Simulation summary

Q: What does HSE06 ΔSCF on r2SCAN+rVV10 geometries give for a surface Si atom (bonded to H and 3 Si; 2.9 Å below the adsorbate-free surface's top heavy atom) beside reacted H2O2 (split into 2 × OH (on Si)) on Si(100)-(2×1):H,OH with one of each on every dimer and all OH along the same edge of the row (adsorbed at an areal density of 0.85/nm²) (remark: other products may be lower)?
A: The Si 2p3/2 XPS binding energy referred to the vacuum level of the surface before adsorption and calibrated to a single measured peak is 103.55 eV and the Si 2p3/2 BE shift from the substrate signal is -0.13 eV.

Task: estimate the r2SCAN ΔSCF on r2SCAN+rVV10 geometries result for a Si atom (in C2H6O2Si; bonded to 2 O, and to O of the surface) of the adsorbed product of the step O-Si(nPr)(OMe)2* + H → O-Si(OMe)2* + C3H8 (earlier: Si(nPr)(OMe)3 binds at O-H and loses OMe as MeOH) on α-cristobalite SiO2(101) with 4.9 single silanols per nm² (coverage 0.61 per nm²) (remark: its lab check passed, but had no case like this; the product may have lower forms).
Answer: Si 2p3/2 XPS binding energy referred to the vacuum level of the surface before adsorption and calibrated to a single measured peak 108.35 eV, Si 2p3/2 BE shift from the substrate signal -0.30 eV, initial-state contribution to the Si 2p3/2 core-level shift relative to the substrate peak -0.14 eV and relaxation contribution to the Si 2p3/2 chemical shift with respect to the substrate peak -0.16 eV

Task: estimate the PBEsol ΔSCF on r2SCAN+rVV10 geometries result for a surface Si atom (bonded to 4 Ni and Si, and to Si of the adsorbate; 0.1 Å above the adsorbate-free surface's top heavy atom) beside reacted SiMeCl3 (split into CH3Cl2Si (on Ni and Si) and Cl (on Si)) on bare Pnma-NiSi(010) (shortest cell edge along b) (adsorbed at an areal density of 0.89/nm²) (remark: its lab check passed, but had no case like this; the thin slab distorts; the surface is metastable, as it has a lower form; other products may be lower).
Answer: Si 2p3/2 core-level binding energy (CLBE, Fermi-level reference, aligned to one measured peak) 99.39 eV and Si 2p3/2 BE shift from the substrate signal -0.38 eV

Task: estimate the RPBE ΔSCF on r2SCAN+rVV10 geometries result for a surface Si atom (bonded to 3 Co and 2 Si, and to I of the adsorbate; level with the adsorbate-free surface's top heavy atom) beside reacted HI (split into I (on Co and Si) and H (on Co)) on bare CoSi2(111), ending in a Si-Co-Si trilayer (coverage 0.91 per nm²) (remark: its lab check passed, but had no case like this; other products may be lower).
Answer: Si 2p3/2 core-level binding energy (CLBE, Fermi-level reference, aligned to one measured peak) 99.57 eV and Si 2p3/2 BE shift from the substrate signal 0.07 eV

Q: What does PBEsol ΔSCF on r2SCAN+rVV10 geometries give for a Si atom (in C4H12NSi; bonded to N and 2 C, and to N of the surface) of the adsorbed product of the step N-H* + SiMe2(NMe2)2 → N-SiMe2(NMe2)* + HNMe2 on NH2- and NH-covered beta-phase Si3N4(0001) (6.0 and 6.0 per nm², respectively) (adsorbed at an areal density of 0.67/nm²) (remark: its lab check passed, but had no case like this; the product may have lower forms)?
A: The Si 2p3/2 XPS binding energy referred to the vacuum level of the surface before adsorption and calibrated to a single measured peak is 104.79 eV and the Si 2p3/2 BE shift from the substrate signal is 0.24 eV.

Task: estimate the r2SCAN ΔSCF on r2SCAN+rVV10 geometries result for a Si atom (in C4H12NSi; bonded to 2 C and N, and to O of the surface) of the adsorbed product of the step SiMe2(NMe2)2 → SiMe2(NMe2)* + NMe2* on clean α-Al2O3(0001) slab (adsorbed at an areal density of 0.73/nm²) (remark: its lab check passed, but had no case like this; the product may have lower forms).
Answer: Si 2p3/2 XPS binding energy referred to the vacuum level of the surface before adsorption and calibrated to a single measured peak 106.64 eV

Q: What does PBEsol ΔSCF on r2SCAN+rVV10 geometries give for a Si atom (bonded to 3 Cl and Si; one of 2 alike) of intact adsorbed Si2Cl6 on adsorbate-free Ru(0001) (adsorbed at an areal density of 0.99/nm²) (remark: its lab check passed, but had no case like this; at best metastable, as a reacted form is lower)?
A: The Si 2p3/2 core-level binding energy (CLBE, Fermi-level reference, aligned to one measured peak) is 102.63 eV.

Q: What does HSE06 ΔSCF on r2SCAN+rVV10 geometries give for a Si atom (in C3H9Si; bonded to 3 C, and to O of the surface) of reacted SiMe3(NHSiMe3) (split into C3H9Si (on O) and C3H10NSi (on Zr)) on pristine monoclinic ZrO2(-111) (adsorbed at an areal density of 0.75/nm²) (remark: its lab check passed, but had no case like this; other products may be lower)?
A: The Si 2p3/2 XPS binding energy referred to the vacuum level of the surface before adsorption and calibrated to a single measured peak is 105.89 eV.

Task: estimate the HSE06 ΔSCF on r2SCAN+rVV10 geometries result for Si0.5Ge0.5(100)-(2×1) with the dangling bond of every dimer atom saturated by one Cl (remark: one random arrangement of the alloy).
Answer: Si 2p3/2 binding energy (interior line, about 6 Å deep, referenced to the vacuum level, calibrated to one measured line) 105.43 eV